{"formula": "K4CdP2", "sg": "R-3m", "case": "temperature: 300", "xc": "Boltzmann equation in r2SCAN+rVV10", "average lattice thermal conductivity at 300 K (r2SCAN+rVV10) [W m⁻¹ K⁻¹]": 1.51}